First-principles data

With r²SCAN with HSE06 band edges, we obtain for a fluorine substitutional on oxygen (F_O) in Ag2MgGeO4 (space group I-4) (chemical potentials set by the host's decomposition products) a defect formation energy of the +1 charge state for E_F at the valence band edge of 0.00 eV and a defect formation energy of the 0 charge state for E_F at the valence band edge of 1.93 eV.